DFT results

1. SnSi<sub>2</sub>Ge<sub>3</sub> in P1, #1, substitutional Ga impurity at the Sn site (site 2 of 2), on 1 of 4 sublattice sites: MACE-MPA-0 (machine-learned potential) ΔE<sub>sub</sub> -0.25 eV
2. B<sub>2</sub>NP in R3m, #160, substitutional Ge impurity at the P site, on 1 of 7 sublattice sites: PBE (remark: doubtful: it includes the strain energy of another functional's geometry) ΔE<sub>sub</sub> 2.93 eV
3. CaCuF<sub>4</sub> in I4/mcm, #140, substitutional O impurity at the F site, on 1 of 16 sublattice sites: SevenNet-0 (machine-learned potential) ΔE<sub>sub</sub> 2.68 eV
4. A15 Mo3Ga in Pm-3n, Ge substituting for Ga, 1 in 8: WC (remark: doubtful: it includes the strain energy of another functional's geometry) ΔE<sub>sub</sub> -0.05 eV
5. Al6P4AsSb in Cm, S substituting for P (site 2 of 4), 1 in 12: PBEsol ΔE<sub>sub</sub> 0.26 eV
6. Mg<sub>2</sub>CdZn<sub>3</sub>O<sub>6</sub> in P3m1, #156, substitutional N impurity at the O site (site 5 of 6), on 1 of 18 sublattice sites: SevenNet-0 (machine-learned potential) ΔE<sub>sub</sub> 4.33 eV
7. GeSi<sub>3</sub> in P-6m2, #187, substitutional As impurity at the Si site (next to 1 Ge and 3 Si), on 1 of 24 sublattice sites: PET-OMat-S (machine-learned potential) ΔE<sub>sub</sub> 0.29 eV
8. cubic BaSnO<sub>3</sub>, substitutional Sr impurity at the Ba site, on 1 of 8 sublattice sites: AM05 (remark: doubtful: it includes the strain energy of another functional's geometry) ΔE<sub>sub</sub> 0.21 eV
9. rhombohedral KNbO<sub>3</sub> in R3m, #160, substitutional W impurity at the Nb site, on 1 of 7 sublattice sites: r²SCAN (remark: doubtful: it includes the strain energy of another functional's geometry) ΔE<sub>sub</sub> 1.85 eV
10. Ta<sub>3</sub>WMo<sub>3</sub> in R3m, #160, substitutional Sc impurity at the Ta site (site 3 of 3), (0001)-oriented, in-plane biaxial strain of -2.25%, 1 of 12 sites doped: PBEsol ΔE<sub>sub</sub> 0.89 eV
11. WTaSe3Te in P3m1, Sb substituting for W, 1 in 4: MACE-MPA-0 (machine-learned potential) (remark: doubtful: it includes the strain energy of another functional's geometry) ΔE<sub>sub</sub> 2.73 eV
12. LiRuGa<sub>2</sub> in Fm-3m, #225, substitutional Zn impurity at the Li site, on 1 of 8 sublattice sites: LDA (remark: doubtful: it includes the strain energy of another functional's geometry) ΔE<sub>sub</sub> 1.29 eV